{"formula": "bare wurtzite ZnO(10-10)", "case": "recoil ejection of O from the surface, O on top of the slab, bound to the surface by 3 O-Zn bonds, kicked 50° off the outward normal along a random unobstructed azimuth, 1.34 nm² lateral cell, 0 K", "xc": "r2SCAN molecular dynamics", "remark": "not checked against measurements; may be off, as the trajectory didn't conserve energy well", "outward kinetic energy of escaped oxygen (estimated, 9.661 eV recoil) [eV]": 0.11}